{"formula": "DB_Si (Ge2O back-bond configuration) near the Si0.75Ge0.25(001)/SiO2/HfO2 interface (Si0.75Ge0.25 at the in-plane lattice constant of Si)", "case": "0.4 Å into the Si0.75Ge0.25 from interface 4, the lower (001) face of Si0.75Ge0.25 against SiO2, total charge 0, reaction: Si• + NH3 → Si-NH2 + H", "xc": "r²SCAN", "remark": "one path at one site in one model; the bonds that change differ from those named; the end was held apart, and is no minimum; the released atom ends up bonded, not free; not checked against measurements", "energy of the final state relative to the neutral dangling bond alone and NH3 in the gas [eV]": -0.01}
{"formula": "Si•(O₂Si) dangling bond near the Si(111)/SiO2 boundary", "case": "1.4 Å into the amorphous SiO2 from interface 1, total charge 0, reaction: Si• + NH3 → Si-NH2 + H", "xc": "r²SCAN", "remark": "one path at one site in one model; the released atom ends up bonded, not free; an end point may not be fully relaxed; the path dips below its end; not checked against measurements", "energy of the final state relative to the neutral dangling bond alone and NH3 in the gas [eV]": -0.82}
{"formula": "a Si dangling bond (backed by three O) near the interface of SiO2 on Si0.75Ge0.25(110) strained to Si", "case": "4.3 Å into the amorphous SiO2 from interface 2, total charge 0, reaction: Si• + NH3 → Si-NH2 + H", "xc": "LC-ωPBE", "remark": "one path at one site in one model; the bonds that change differ from those named; an end point may not be fully relaxed; the products have a lower arrangement; not checked against measurements", "energy of the final state relative to the neutral dangling bond alone and NH3 in the gas [eV]": -0.03}
{"formula": "undercoordinated Si atom with three Si neighbours near the interface of a HfO2/SiO2 stack on Si(001)", "case": "0.6 Å into the Si from interface 4, the lower (001) face of Si against SiO2, total charge 0, reaction: Si• + NH3 → Si-NH2 + H", "xc": "r2SCAN+rVV10", "remark": "one path at one site in one model; the released atom ends up bonded, not free; the bonds that change differ from those named; the products have a lower arrangement; not checked against measurements", "energy of the final state relative to the neutral dangling bond alone and NH3 in the gas [eV]": 0.58}
{"formula": "undercoordinated Si atom with three C neighbours near the interface of 4H-SiC/SiO2 on the polar faces of the 4H-SiC", "case": "0.8 Å into the 4H-SiC from interface 1, the Si face, (0001), of 4H-SiC against SiO2, total charge 0, reaction: Si• + NH3 → Si-NH2 + H", "xc": "r²SCAN", "remark": "one path at one site in one model; an end point may not be fully relaxed; not checked against measurements", "energy of the final state relative to the neutral dangling bond alone and NH3 in the gas [eV]": 1.94}